DFT results

formula	system	functional	remark	activation barrier from the adsorbed reactant [eV]	energy of the transition state relative to the gas-phase reactant [eV]	energy of the transition state less that on the clean surface, both relative to the gas [eV]
the reaction Ru(chd)(CO)3* → Ru(chd)(CO)2* + CO* on Ru(0001) precovered with 7.5 NH per nm²	1.59 nm² cell, chd: 1,3-cyclohexadiene	rev-vdW-DF2	this method missed its lab check on clean surfaces' barriers; the top lies below the separated reactants or products	-0.01	-2.92	0.61